Computed values

1. gas-phase reaction AlEt3 + HF → AlEt2F + C2H6: transition-state theory on PBE0-D3(BJ) (remark: not checked against measurements; the reactants first form a complex; the barrier from the reactants' complex may be much higher) log10 k$_{eff}$ (s⁻¹) per molecule at 100 Pa co-reactant pressure and 200 °C 6.3, log10 k$_{eff}$ (s⁻¹) per molecule at 100 Pa co-reactant pressure and 300 °C 5.7, log10 k$_{eff}$ (s⁻¹) per molecule at 100 Pa co-reactant pressure and 400 °C 5.3
2. Si(111) terminated with one H per outermost Si atom, etch step (*Si)SiF3 + F(g) → *Si• + SiF4(g) (F• breaking the last Si-Si back bond; once the site has reacted with 2 HF), periodic surface cell, 1.15 nm² in area: RPBE//r²SCAN+rVV10 (remark: r2SCAN+rVV10 missed its lab check on barriers; its electronic state is in doubt; no saddle was found; semilocal DFT tends to lower or remove radicals' barriers) E$_{a}$,overall (largest rise from any state to a later one, incl. desorption) 0.00 eV
3. H-covered Si(001)-2×1, neutral Ge atom on Si's site, 2.36 nm² cell: RPBE//r²SCAN+rVV10 (remark: r2SCAN+rVV10 missed its lab check) segregation energy from the ninth to the top atomic layer, negative if favourable 0.07 eV, E$_{seg}$(9→2), negative = favourable -0.02 eV, E(layer 3, between dimer rows) − E(layer 9) -0.04 eV, ΔE$_{seg}$ (L9 → L3, sub-dimer-row site), <0 favourable 0.03 eV, segregation energy from the ninth to the fourth atomic layer (between the dimer rows), negative if favourable -0.04 eV, segregation energy from the ninth to the fourth atomic layer (under a dimer row), negative if favourable 0.04 eV
4. Ge (space group Fd-3m), under a constant hydrostatic pressure of 4 GPa, in tension along [100], other stresses relaxed, stress and strain counted from the hydrostatic state: r²SCAN (remark: not checked against measurements) ideal tensile strength σ$_{ideal}$ at the first Cauchy stress maximum 20.6 GPa, engineering tensile strain at peak stress 25 %
5. amorphous Si$_{3}$N$_{4}$ network, reaction Si-N + NH3 → Si-NH2 + H-N of one molecule with one Si-N bond, attack on Si bonded to 4 N, cleaving one typical 1.74 Å bond to N that links 3 Si, at 118° and 124° to that bond: r²SCAN+rVV10 (remark: not checked against measurements; a learned potential made the glass; other bonds change too) pre-reactive complex energy relative to the separated reactants (free molecule and empty glass) 1.63 eV
6. C6* (chain) → CCCC* + C2* on Al/Rh-terminated RhAl(110), chain-C6: a chain of bare carbon atoms: rev-vdW-DF2 (remark: not checked against measurements) reaction energy E$_{rxn}$, non-interacting separate adsorbates 0.27 eV
7. SnO$_{2}$ (P42/mnm) doped on the O site at an atomic ratio H/(H+O) of 2.08% (1.1×10²¹ cm⁻³), neutral dopants on a regular lattice, r2SCAN cell of the dopant-free crystal, SOC off: HSE06 on r²SCAN geometries (remark: this method missed its lab check) computed E$_{g}$(doped) − E$_{g}$(undoped), taken between host-like band edges 0.170 eV
8. reaction Ru(dmbd)(CO)* → Ru(dmbd)* + CO* on Ru/Si-terminated CsCl-type RuSi(110), dmbd: 2,3-dimethylbutadiene: rev-vdW-DF2 length of the breaking Ru-C bond in the transition state 2.58 Å, modulus of the imaginary harmonic frequency of the transition structure on a rigid slab 110 cm⁻¹, net adsorbate charge at the transition state from Bader analysis -0.24 e, change in forward activation energy on including zero-point energy -0.02 eV
9. amorphous ternary oxide containing gallium and zinc in a mole ratio of 2 to 1, Zn atom (bonded to 4 O; 3.12 Å from the defect) at interstitial H (charge -1; as H on metal; nearest metals Ga at 1.6 Å, Ga at 2.1 Å, Ga at 2.9 Å, Zn at 3.1 Å and Zn at 3.2 Å): r²SCAN (remark: such values missed their lab check; a learned potential made the glass; usually not the lowest form at this charge; includes a lasting rearrangement of the glass) ⁶⁷Zn quadrupolar coupling constant C_Q -17.9 MHz, electric field gradient asymmetry parameter 0.81
10. aqueous [Ag(CH$_{2}$N$_{5}$)(H$_{2}$O)] complex, linear, singlet, ligand bound by 1 ring N; ligand, in any protonation state: 5-aminotetrazolate: ωB97M-V/SMD//B3LYP-D4 with 12 explicit outer waters summed IAO partial charge of the outer waters -0.08 e
11. Ge-substituted Pca2₁ ZrO$_{2}$, 6.25% of cation sites, zero stress, single Zr$_{30}$Ge$_{2}$O$_{64}$ SQS cell, homogeneous polarization switching with polar and spacer layers interchanged: r²SCAN+rVV10 average displacement of the anions with respect to the cations 0.468 Å, average effective charge carried by an anion during switching -1.94 e
12. porous OSG low-k dielectric (SiCOH) with Si:CH3 = 3:2 (represented by Si$_{27}$C$_{18}$O$_{45}$H$_{54}$), reaction Si-CH3 + HF → Si-F + CH4 of one molecule with one Si-CH3 bond, one typical bond, r = 1.84 Å, θ(Si–C–X) = 111°/111°/111°, nearest neighbors of attacked Si: 3 O and 1 C, of leaving C: 3 H and 1 Si: rev-vdW-DF2 on r²SCAN+rVV10 geometries (remark: barely checked against measurements; the glass is a bond-switching model; probably about 0.2 eV too low, to judge by coupled cluster on molecules) E$_{TS}$ (vs. free gas + empty glass) 1.49 eV, reaction barrier measured from the molecule's most stable state beside the bond 1.67 eV